r2SCAN meta-GGA predicts that W2B (ditungsten boride) (space group I4/mcm) has a magnetic moment per atom of 0.0 μB per atom. r2SCAN meta-GGA predicts that Ti4NbCN4 (space group P6_3/mmc) has a magnetic moment per atom of 0.0 μB per atom. HSE06 hybrid DFT predicts that CdZnTeS (space group R3m) has a magnetic moment per atom of 0.0 μB per atom. r2SCAN meta-GGA predicts that BaAg4Al4 (space group I422) has a magnetic moment per atom of 0.0 μB per atom. HSE06 hybrid DFT predicts that Ca2Hf5O12 (space group P1) has a magnetic moment per atom of 0.0 μB per atom. rev-vdW-DF2 predicts that Pd2Te3 (space group P6_3/mmc) has a magnetic moment per atom of 0.0 μB per atom. r²SCAN+rVV10 predicts that Hf4Be2GeSiTe2 (space group Imm2) has a magnetic moment per atom of 0.0 μB per atom. r2SCAN meta-GGA gives Zr4O7F (space group Imm2) a magnetic moment per atom of 0.0 μB per atom. GGA-PBEsol gives NaBa4Be2Zr2B6O18ICl2 (space group P42nm) a magnetic moment per atom of 0.0 μB per atom. r2SCAN meta-GGA gives VMnRuRh (space group F-43m) a magnetic moment per atom of 1.2 μB per atom. r2SCAN meta-GGA gives Hf3TiO8 (space group I-42m) a magnetic moment per atom of 0.0 μB per atom. r2SCAN meta-GGA gives LiAu2Tl (space group Cmcm) a magnetic moment per atom of 0.0 μB per atom. r²SCAN+rVV10 predicts that Ag2NOF7 (space group P1) has a magnetic moment per atom of 0.0 μB per atom. r2SCAN meta-GGA predicts that Cs2SiP2 (space group Ibam) has a magnetic moment per atom of 0.0 μB per atom. r2SCAN meta-GGA gives Ti3Ni20P6 (space group R3m) a magnetic moment per atom of 0.0 μB per atom. HSE06 hybrid DFT predicts that WO2 (tungsten dioxide) (space group Pbcn) has a magnetic moment per atom of 0.0 μB per atom. r2SCAN meta-GGA gives Ga2AlN3 (space group Cmc2_1) a magnetic moment per atom of 0.0 μB per atom. r²SCAN+U gives La4Ni2O9 (space group P2/c) (remark: the magnetic order is undecided) a magnetic moment per atom of 0.1 μB per atom. HSE06 hybrid DFT predicts that Mo5Si2N4Te6S2 (space group P3) has a magnetic moment per atom of 0.0 μB per atom. r2SCAN meta-GGA predicts that Sr2(O2)F2 (space group C2/m) has a magnetic moment per atom of 0.0 μB per atom. r2SCAN meta-GGA gives Nb3MnFe4Sb4 (space group P-43m) a magnetic moment per atom of 0.0 μB per atom. r2SCAN meta-GGA predicts that OsBe2 (space group I4/mmm) has a magnetic moment per atom of 0.0 μB per atom. r²SCAN+rVV10 predicts that NdBiTe (space group P4/nmm) (remark: 4f moments left out) has a magnetic moment per atom of 0.0 μB per atom. r2SCAN meta-GGA predicts that Hf2IrAl3 (space group P6_3/mmc) has a magnetic moment per atom of 0.2 μB per atom.